SnSi5N8 (Pm)
functional: DD-r2SCANH
calculated largest spacing between adjacent energy levels near the Fermi level: 5.468 eV
calculated HOMO-LUMO gap: 5.468 eV

Zr3Pd4Sb4 (I-42m)
functional: DFT (r2SCAN)
E_f: -0.84 eV atom⁻¹